With LAK, we obtain for rhombohedral InAl₃AsSb₃ in R3m (remark: doubtful: it includes the strain energy of another functional's geometry) an energy of formation of -0.3 eV per atom.
With GGA-PBE, we obtain for orthorhombic lutetium scandium nitride (Lu₂Sc₃N₅) in Immm a lowest optical phonon at the zone centre (negative if imaginary) of 106.4 cm⁻¹.
Calculations on InAlAsBi in P3m1 with GGA-PBE yield a lattice constant a of 4.455 Å and a lattice constant c of 7.303 Å.
With optB88-vdW, we obtain for hexagonal niobium telluride (Nb₃Te₄) in P6₃/m a density of states within about 0.4 eV of the Fermi level of 0.436 states/eV per atom.
With GGA-PBE, we obtain for cubic intermetallic NbV in Pm3̄m a density of states within about 0.4 eV of the Fermi level of 1.601 states/eV per atom, a Drude plasma energy (mean over directions) of 8.167 eV, a resistivity times mean free path, ρλ (mean over directions) of 3.724 10⁻¹⁶ Ω m² and an energy of mixing from V and Nb in the Im-3m structure of 50.96 meV/atom.
With GGA-PBEsol, we obtain for a neutral missing Pt atom in a sheet of tin platinum selenide (SnPtSe₄) (in-plane strain ε_xx = ε_yy = -2%, 36 atoms per cell, elemental reference states) a defect formation energy of 4.3 eV.
Calculations on trigonal Ge₃C in P3m1 with GGA-PBEsol yield a lowest optical phonon at the zone centre (negative if imaginary) of 63.05 cm⁻¹.
With PBE+D3(BJ), we obtain for Ge2AsP in Cm a volume of 21 Å³ per atom.